First-principles data

compound  space group  method  resistivity times mean free path along worst axis [×10⁻¹⁶ Ω m²]
hexagonal Zr2PdPtGa2  #187  r2SCAN meta-GGA  22.0
orthorhombic Ag7SeS2F2  #44  r2SCAN meta-GGA  167
HfIn2  Pnma  r2SCAN meta-GGA  28.2
MgPt9Ga2  P4/mmm  r2SCAN meta-GGA  12.9